Simulation summary

DFT-r2SCAN gives an O atom (bonded to 3 In and 1 Zn at 1.99 to 2.37 Å) in a-InGaZnO$_{4}$ obtained at a quenching rate of 270 K ps⁻¹ (defect-free, quenched sample 3) (remark: such values missed their lab check; a learned potential made the glass) a ¹⁷O quadrupolar coupling constant C_Q of -2.46 MHz and a quadrupole asymmetry parameter η of 0.46.